Calculated properties

Na3RuH7 (No. 136), holes
functional: r2SCAN + spin-orbit coupling
remark: The holes are so heavy that they may hop rather than move in bands, which the calculation assumes
thermopower at 300 K for a doping level of 1e+18 cm⁻³: 838 μV K⁻¹
thermopower at 300 K for a doping level of 1e+19 cm⁻³: 640 μV K⁻¹
thermopower at 300 K for a doping level of 1e+20 cm⁻³: 441 μV K⁻¹
thermopower at 300 K for a doping level of 1e+21 cm⁻³: 242 μV K⁻¹

YAlO2S (No. 99), T = 300 K
functional: r2SCAN
lattice thermal conductivity κL in the a direction: 27 W m⁻¹ K⁻¹
LTC along the b-axis: 27 W m⁻¹ K⁻¹
lattice thermal conductivity along [001]: 19 W m⁻¹ K⁻¹

YSbSe3 (No. 11)
functional: r2SCAN + spin-orbit coupling
remark: The undoped crystal's own electrons and holes change the coefficient by 10 μV/K or more up to 10¹⁸ per cm³ at 900 K, and the second set's often at heavier doping and lower temperature too. Those values hang on the gap, and on giving electrons and holes the same relaxation time. r2SCAN usually makes a gap too narrow. HSE06 gives these bands a gap of 1.27 eV
largest principal value of the undoped σ/τ tensor at 600 K: 0.00049 ×10¹⁸ per Ω m s
largest principal value of the undoped σ/τ tensor at 900 K: 0.023 ×10¹⁸ per Ω m s
electrical conductivity divided by relaxation time (undoped, second-best conducting axis, 600 K): 0.00034 ×10¹⁸ per Ω m s
electrical conductivity divided by relaxation time (undoped, second-best conducting axis, 900 K): 0.014 ×10¹⁸ per Ω m s
undoped electrical conductivity over relaxation time along the third principal axis at 600 K: 0.00011 ×10¹⁸ per Ω m s
undoped electrical conductivity over relaxation time along the third principal axis at 900 K: 0.0040 ×10¹⁸ per Ω m s

rhombohedral CuScO2, holes
functional: r2SCAN + spin-orbit coupling
thermopower at 600 K for a doping level of 1e+18 cm⁻³: 854 μV K⁻¹
thermopower at 600 K for a doping level of 1e+19 cm⁻³: 655 μV K⁻¹
thermopower at 600 K for a doping level of 1e+20 cm⁻³: 457 μV K⁻¹
thermopower at 600 K for a doping level of 1e+21 cm⁻³: 258 μV K⁻¹